First-principles data

compound & space group & case & functional & result \\
\hline
Al2Ga2P3As & Pm & - & MACE-MPA-0 (machine-learned potential) & volume 22 Å³ per atom \\
LaYBr$_3$Cl$_3$ & #174 & +1.5% biaxial strain in the (0001) plane & DFT-PBE & (0001) out-of-plane strain -1.413 % \\